Simulation summary

monoclinic ZrO2 (P21/c), Cl on O's site next to a vacancy of O, charge 0, spin 1/2, on the O site with 3 Zr at a mean 2.09 Å and the O site with 3 Zr at a mean 2.09 Å, about C1 symmetry, nucleus: Zr with 6 O at 2.03 to 2.32 Å, 4.01 Å from the atom with the most spin by HSE06 (remark: hardly checked against measurements for such a metal; much of the isotropic part may be the PAW potential's error; the isotropic part is numerically unsure by about 3 MHz; the orbital term is left out, and may be large; the isotropic part lacks core polarization) => isotropic ⁹¹Zr HFCC 16.3 MHz